Calculated properties

cubic InPd₂Ti₃O [Fd3̄m] | DFT-PBEsol | compression modulus: 171 GPa
NbIrSi [F-43m] | DFT-HSE06 | ΔE_f: -0.93 eV per atom
DyZrHg2 [Fm-3m] | r2SCAN, with independent particles | film extinction coefficient at 193 nm: 1.83 | index of refraction of the film at 193 nm: 1.38 | thickness for OD 3 at 193 nm: 60 nm
monoclinic NbTiO₄ [Pc] | r2SCAN+U | largest site-resolved magnetic moment: 0.68 μB | μ_0M: 0.17 T | lowest energy among non-FM spin configurations, referenced to FM: 1 meV per magnetic atom
orthorhombic Cu₃Sc₂Sb₃ [Imm2] | DFT-r2SCAN | compression modulus: 83 GPa
monoclinic AuNaS [C2/m], (130)-oriented surface | DFT-r2SCAN | surface energy σ: 0.27 J/m^2
tetragonal GeSi₁₅C₁₆ [P4̄2m], (211)-oriented surface | DFT-r2SCAN (remark: may be polar) | surface energy σ: 3.76 J/m^2
monoclinic Ni₅Na₂O₁₀ [C2/m] | r2SCAN+U | compression modulus: 80 GPa
MnPtO3 [R-3] | r2SCAN+U | ΔE_f: -1.26 eV per atom
orthorhombic Mn₃GeO₈ [Pmmm] | DFT-HSE06 | ΔE_f: -1.64 eV per atom
cubic Pd₇Mn [Fm3̄m] | DFT-r2SCAN | ΔE_f: -0.20 eV per atom
tetragonal Cu₃BS₄ [I4̄2m], spin-orbit: if heavy | DFT-r2SCAN | electrical resistivity of a square nanowire 8 nm wide at 300 K (r2SCAN, with any SOC correction): 50.2 uOhm cm
alpha-MgH₂ [P4₂/mnm] | DFT-HSE06 | calculated E_g^dir: 5.78 eV | calculated density: 1.45 g/cc | ΔE vs. competing phases: -219 meV per atom; vs experimental value: density 1.45 g/cm³
monoclinic VTiZnLiN₄ [Pc], (010)-oriented surface | DFT-r2SCAN | surface energy σ: 1.62 J/m^2
tetragonal Sn₃Li₈Na₄Sb [I4/mmm] | DFT-r2SCAN | ΔR between polarizations at 633 nm: 2 points | average interband ε_2 from 800 to 2500 nm: 13.8 | average C_abs/V of a small sphere in water (λ = 700–1350 nm): 27.3 μm² per μm³ | average C_abs/V of a small sphere in water (λ = 400–700 nm): 4.7 μm² per μm³
tetragonal ZnHg₄ [I4/mmm] | vdW-DF-cx | calculated density: 13.11 g/cc | ΔE vs. competing phases: 74 meV per atom | DOS(E_F): 0.29 per eV per atom
rhombohedral MgPo [R3̄m], start: r²SCAN, carriers: electrons | G0W0 from r2SCAN, with spin-orbit coupling where it matters, at 300 K | G0W0 electron density-of-states effective mass: 0.04 m₀
hexagonal BaGaBO₃F₂ [P6₃/m] | DFT-HSE06 | calculated VBM–CBM gap: 7.21 eV
cubic Ir₆La₄O₁₉ [I23] | DFT-r2SCAN | calculated density: 8.98 g/cc | ΔE vs. competing phases: 19 meV per atom | cohesive energy per atom: 5.78 eV per atom | DOS(E_F): 0.19 per eV per atom
triclinic Nb₈NaK₇O₁₆F₁₆ [P1] | r2SCANh | static dielectric constant: 14.0
monoclinic TiYO₃F [C2/m] | DFT-r2SCAN | κ_lat along the a axis at 300 K from the phonon Boltzmann equation in r2SCAN: 3.83 W/m·K | b-axis lattice thermal conductivity at 300 K from the Boltzmann transport equation with r2SCAN: 6.10 W/m·K | lattice thermal conductivity κ_L in the c direction at 300 K from the phonon BTE with the r2SCAN functional: 3.08 W/m·K | phonon mean-free-path at a normalised accumulated thermal conductivity of 0.5 at 300 K (Peierls–Boltzmann equation, r²SCAN): 22.3 nm | directionally averaged lattice thermal conductivity κ_l at 300 K for a monoisotopic composition (Peierls–Boltzmann equation, r2SCAN): 4.22 W/m·K | four-phonon scattering rate of heat-carrying phonons normalized to their total rate at 300 K (Boltzmann equation, r2SCAN functional): 7.0 %
tetragonal La₃Sr₂B₂₄H₄ [I4/mmm] | r2SCAN, from the optical spectrum | intraband plasma energy ħω_p: 3.70 eV
hexagonal Cu₃Ge [P6₃/mmc] | DFT-r2SCAN | calculated density: 8.83 g/cc | cohesive energy per atom: 3.87 eV per atom | DOS(E_F): 0.254 per eV per atom
triclinic Cu₃ThLaBaSb₄ [P1] | r2SCAN's bands fitted to HSE06's (with spin-orbit coupling) | energy gap E_g of the band structure used, at the HSE06+SOC level: 0.40 eV